Computed values

crystal & space group & system & method & result \\
\hline
L12 Au$_3$Ni & Pm-3m, cubic & - & EAM (force field) & softest optical mode frequency at q = 0 (negative if unstable) 82.92 cm⁻¹ \\
InGa$_2$BAs$_3$P & Cm, monoclinic & - & PBEsol & softest optical mode frequency at q = 0 (negative if unstable) 44.70 cm⁻¹ \\
ZrRuZn & P-62m & - & PBEsol & softest optical mode frequency at q = 0 (negative if unstable) 67.36 cm⁻¹; e-ph resistivity at 300 K (I ∥ ab) 110.3 micro-ohm cm; ρ$_{ph}$(300 K) along c 68.81 micro-ohm cm; e-ph coupling constant 0.910; electron MFP at 300 K 2.092 nm \\
ZrTiRuN$_3$ & P312, trigonal & - & PBEsol & softest optical mode frequency at q = 0 (negative if unstable) 43.48 cm⁻¹ \\
ordered Sc$_{0.75}$In$_{0.25}$N & Pm-3m, cubic & under an applied pressure of 6 GPa & PBEsol & softest optical mode frequency at q = 0 (negative if unstable) 160.9 cm⁻¹; Tr(κ$_L$)/3 at 300 K 23.48 W m⁻¹ K⁻¹; average κ$_L$ at 300 K (isotopically pure) 23.51 W m⁻¹ K⁻¹ \\
NiBi$_2$ & C2/m, monoclinic & - & r2SCAN & softest optical mode frequency at q = 0 (negative if unstable) 51.84 cm⁻¹ \\
carbon (C) & Fd-3m, cubic & applied [001]–[110] shear of +1.12% & HSE06 & softest optical mode frequency at q = 0 (negative if unstable) 1358 cm⁻¹ \\
Ta$_6$O & C2/m, monoclinic & under an applied pressure of 10 GPa & r2SCAN & softest optical mode frequency at q = 0 (negative if unstable) 101.5 cm⁻¹ \\
Ni$_2$Ga$_2$Pb & P-3m1, trigonal & - & PBEsol & softest optical mode frequency at q = 0 (negative if unstable) 77.34 cm⁻¹ \\
RuRhZnSn & F-43m & - & PET-OMat-S (machine-learned potential) & softest optical mode frequency at q = 0 (negative if unstable) 161.1 cm⁻¹ \\
Na$_2$POF$_5$ & Imm2, orthorhombic & - & SevenNet-0 (machine-learned potential) & softest optical mode frequency at q = 0 (negative if unstable) -67.77 cm⁻¹ \\
SrRuNiO$_6$ & P312, trigonal & - & PBEsol & softest optical mode frequency at q = 0 (negative if unstable) 119.1 cm⁻¹ \\